According to PBEsol, Ba2MgF6 (space group I4/mmm) has an atomic volume of 15 A^3/atom.
According to LDA, Cd incorporated on the Mg sublattice in cubic ZnAg₂Mg (space group Fm3̄m, #225) (substituted fraction x = 1/8) has an electronic density of states near the Fermi level (within about 0.4 eV) of 0.269 states/eV per atom.
According to HSE06, the (100) surface of NbW4Mo (space group C2/m) (3.9 Å film) (remark: doubtful: it includes the strain energy of another functional's geometry) has an E_surf of 3.7 J/m².
According to r2SCAN, the (100) surface of Cs5H4Br (space group C2/m) (13.2 Å film) has an ionisation energy of 3.2 eV.
At the r2SCAN+D3(BJ) level, a neutral Sc-site vacancy (4-fold site) in orthorhombic Sc₂Ba₂O₅ (space group Ima2, #46) (36-atom supercell, referenced to the pure elements) shows a defect formation energy of 12.2 eV.
At the PBEsol+D3(BJ) level, the (010) facet of monoclinic SrCF (space group C2/m, #12) (film thickness 10.2 Å) shows an electron affinity χ of 1.3 eV.
According to r2SCAN, rhombohedral lanthanum yttriate (space group R3̄, #148) has an atomic volume of 16 A^3/atom.
According to r2SCAN, monoclinic HgCdMg₂SeTe₃ (space group Pm, #6) has an aggregate shear-wave velocity VS of 1.630 km s⁻¹ and a θD^el of 170.5 K.